First-principles data

- amorphous In-Ga-Zn oxide (In:Ga:Zn = 2:3:1), Ga atom (bonded to 4 O at 1.80 to 1.86 Å) (the lower in coupling of 2 such), defect-free, quenched sample 7: LAK on r²SCAN geometries (remark: such values missed their lab check; a learned potential made the glass) ⁷¹Ga quadrupolar coupling constant C_Q -8.9 MHz
- a-In–Ga–Zn–O with cation ratio In:Ga:Zn = 1:2:1, Ga atom (bonded to 4 O at 1.79 to 1.90 Å), defect-free, melt-quenched sample 8: r²SCAN with semicore states (remark: such values missed their lab check; a learned potential made the glass) ⁷¹Ga quadrupolar coupling constant C_Q 12.0 MHz
- glassy Ga2O3, Ga atom (bonded to 4 O; to 5 O without the defect; 2.24 Å from the defect) at an O vacancy (charge +2; the missing O was bonded to 3 Ga; nearest metals Ga at 2.0 Å, Ga at 2.2 Å, Ga at 2.6 Å, Ga at 3.1 Å and Ga at 3.4 Å): LAK on r²SCAN geometries (remark: such values missed their lab check; a learned potential made the glass) ⁷¹Ga quadrupolar coupling constant C_Q 14.5 MHz
- amorphous In-Ga-O with In:Ga = 2:1, Ga atom (bonded to 5 O; 2.36 Å from the defect) at an O vacancy with one H 4.1 Å away (charge -1; as H on metal; the missing O was bonded to 1 In and 2 Ga; the metals nearest to the vacant site are In at 1.6 Å, In at 1.6 Å, In at 2.9 Å, In at 3.2 Å and Ga at 3.5 Å): r²SCAN (remark: such values missed their lab check; a learned potential made the glass; metals trap two of the electrons, and in HSE06 such forms are almost never as stable as charge +1) ⁷¹Ga quadrupolar coupling constant C_Q 18.4 MHz, EFG asymmetry parameter η 0.69